Simulation summary

gas-phase dissociative electron attachment e⁻ + HNEtMe → NHEt + CH3⁻, parent molecule: ethylmethylamine | ωB97M-V//ωB97X-D3(BJ) (remark: not checked against measurements) | thermochemical threshold energy at 0 K 3.37 eV
gas-phase dissociative ionization e⁻ + Me2SO2 → CH3SO2 + CH3⁺ + 2 e⁻, parent molecule: dimethyl sulfone | B2GP-PLYP-D3(BJ)//ωB97X-D3(BJ) (remark: not checked against measurements) | thermochemical threshold energy at 0 K 12.68 eV
gas-phase dissociative electron attachment e⁻ + TeCl(NHMe) → Te(NHMe)⁻ + Cl | r²SCAN-D4//ωB97X-D3(BJ) (remark: not checked against measurements) | thermochemical threshold energy at 0 K 1.28 eV
gas-phase dissociative ionization e⁻ + AsHPh → AsH⁺ + Ph + 2 e⁻ | B2GP-PLYP-D3(BJ)//ωB97X-D3(BJ) (remark: not checked against measurements) | thermochemical threshold energy at 0 K 12.56 eV